Simulation summary

crystal & space group & theory & result \\
\hline
ZnSn2Sb2 & #5 & PET-MAD, harmonic, on a structure that the potential relaxed and DFT didn't & lowest Γ-point optical phonon frequency from a machine-learned potential (negative if imaginary) 45 cm⁻¹; highest zone-centre mode wavenumber from an ML force field neglecting LO/TO splitting 200 cm⁻¹; lowest phonon frequency at cell-doubling wavevectors from a machine-learning potential (negative if imaginary) 31 cm⁻¹; imaginary soft-mode frequency from an ML potential (most negative value, 0 if none) 0 cm⁻¹; phonon ω_max (MLIP) 201 cm⁻¹; average vibrational frequency calculated with a machine-learned force field 127 cm⁻¹ \\
CoAu2Mo2Te5 & P21/m & PET-OMat, harmonic, on a structure that the potential relaxed and DFT didn't & lowest Γ-point optical phonon frequency from a machine-learned potential (negative if imaginary) -2 cm⁻¹; highest zone-centre mode wavenumber from an ML force field neglecting LO/TO splitting 291 cm⁻¹; lowest phonon frequency at cell-doubling wavevectors from a machine-learning potential (negative if imaginary) -39 cm⁻¹; imaginary soft-mode frequency from an ML potential (most negative value, 0 if none) -39 cm⁻¹; phonon ω_max (MLIP) 291 cm⁻¹ \\